Computed values

When FeY2SbO7 [Imma] is calculated with HSE06, the calculated lowest direct bandgap is 3.59 eV. We ran r²SCAN+D4 on AuLiI4 [P21/c] and found that its calculated lowest direct bandgap is 0.89 eV. We ran HSE06 on ThK2Te3 [C2/m] and found that its calculated lowest direct bandgap is 2.71 eV and its calculated band gap including spin-orbit coupling is 2.38 eV. We ran HSE06 on Cd2ZnTe3 [Cc] and found that its calculated lowest direct bandgap is 1.66 eV, its calculated density is 5.63 g/cm³ and its energy relative to competing phases is 6 meV atom⁻¹. We ran HSE06 on Cu2BeSnTe4 [I-42m] and found that its calculated lowest direct bandgap is 0.43 eV and its calculated band gap including spin-orbit coupling is 0.11 eV. We ran HSE06 on Mg2Ge3O8 [C2/m] and found that its calculated lowest direct bandgap is 5.55 eV. When GdLiS2 [R-3m] is calculated with HSE06, the calculated lowest direct bandgap is 3.55 eV and the calculated band gap including spin-orbit coupling is 2.45 eV. When MoY2O6 [P212121] is calculated with HSE06, the calculated lowest direct bandgap is 3.94 eV.